First-principles data

- alpha-Al2O3 in R-3c, C on O's site next to Si on Al's site, charge +1, spin 1, about C1 symmetry: r2SCAN on HSE06 geometries net spin on all the Al atoms 0.16 electrons, net spin on all the C atoms 1.43 electrons, net spin on all the O atoms 0.41 electrons, net spin on all the Si atoms 0.00 electrons